## monoclinic WTiBi$_{2}$O$_{8}$ (C2, No. 5), neutral bismuth-site vacancy (site 1 of 2), 24-atom cell
DFT-PBE results
mean outward shift of the defect site's first shell of neighbours: 0.213 Å
largest shift of a host atom: 0.462 Å

## O3-type CoNaO$_{2}$
HSEsol results
calculated smallest direct gap: 3.959 eV